Calculated properties

When HfBe2C2 (P-3m1, no. 164) is calculated with r2SCAN, the ρ is 7.97 g/cm3, the signed distance to the hull of all other phases (positive above) is 54 meV/atom, the atomization energy per atom is 6.39 eV atom⁻¹ and the total DOS at the Fermi energy is 0.05 per eV per atom.
When Ba2Pb (Fm-3m, no. 225) is calculated with PBE, the ρ is 5.17 g/cm3, the signed distance to the hull of all other phases (positive above) is 69 meV/atom, the atomization energy per atom is 2.73 eV atom⁻¹ and the total DOS at the Fermi energy is 0.20 per eV per atom.
When CsFeSnS3 (Cmcm, no. 63) is calculated with r2SCAN+rVV10, the ρ is 4.06 g/cm3, the signed distance to the hull of all other phases (positive above) is 110 meV/atom and the atomization energy per atom is 3.86 eV atom⁻¹.
When CeRh2Al5 (Immm, no. 71) is calculated with PBE, the ρ is 5.54 g/cm3, the signed distance to the hull of all other phases (positive above) is 87 meV/atom, the atomization energy per atom is 4.86 eV atom⁻¹ and the total DOS at the Fermi energy is 0.87 per eV per atom.
When K2HgF6 (Fm-3m, no. 225) is calculated with PBE, the ρ is 3.94 g/cm3, the signed distance to the hull of all other phases (positive above) is -34 meV/atom and the atomization energy per atom is 2.77 eV atom⁻¹.
When MnNbWO6 (P42nm, no. 102) is calculated with PBE, the ρ is 6.90 g/cm3 and the atomization energy per atom is 6.35 eV atom⁻¹.
We ran r2SCAN on ZrV2H4 (I41/a) and found that its ρ is 5.64 g/cm3, its signed distance to the hull of all other phases (positive above) is 38 meV/atom, its atomization energy per atom is 3.86 eV atom⁻¹ and its total DOS at the Fermi energy is 0.47 per eV per atom.
We ran r2SCAN on ScFe2B2 (I4/mmm) and found that its ρ is 5.69 g/cm3, its signed distance to the hull of all other phases (positive above) is 61 meV/atom, its atomization energy per atom is 5.63 eV atom⁻¹ and its total DOS at the Fermi energy is 0.36 per eV per atom.
We ran r2SCAN+rVV10 on cesium chromium triiodide (Pbcn, no. 60) and found that its ρ is 4.85 g/cm3, its signed distance to the hull of all other phases (positive above) is -6 meV/atom and its atomization energy per atom is 2.87 eV atom⁻¹.
When Cs4Fe3F10 (Cmce, no. 64) is calculated with r2SCAN+U, the ρ is 4.58 g/cm3 and the signed distance to the hull of all other phases (positive above) is 8 meV/atom.
When TiTa2O6 (P42/mnm, no. 136) is calculated with r2SCAN, the ρ is 8.05 g/cm3, the signed distance to the hull of all other phases (positive above) is 23 meV/atom and the atomization energy per atom is 7.23 eV atom⁻¹.
We ran r2SCAN on Sr3Co3O8 (P-3) and found that its ρ is 5.05 g/cm3 and its atomization energy per atom is 5.04 eV atom⁻¹.
We ran PBE on Ta3Rh2Si3 (Cmcm, no. 63) and found that its ρ is 11.47 g/cm3, its signed distance to the hull of all other phases (positive above) is 57 meV/atom, its atomization energy per atom is 6.90 eV atom⁻¹ and its total DOS at the Fermi energy is 0.57 per eV per atom.
We ran r2SCAN+rVV10 on CuGaI2Br2 (C2) and found that its ρ is 4.72 g/cm3, its signed distance to the hull of all other phases (positive above) is 5 meV/atom and its atomization energy per atom is 2.77 eV atom⁻¹.
When Cs4BaS3 (Cmcm, no. 63) is calculated with PBE, the ρ is 2.91 g/cm3, the signed distance to the hull of all other phases (positive above) is 113 meV/atom and the atomization energy per atom is 2.93 eV atom⁻¹.
We ran r2SCAN+rVV10 on tetradymite (Bi2Te2S) and found that its ρ is 7.33 g/cm3, its signed distance to the hull of all other phases (positive above) is -11 meV/atom and its atomization energy per atom is 2.98 eV atom⁻¹. As measured, it has a density of 7.5 g/cm³ (tetradymite, natural mineral).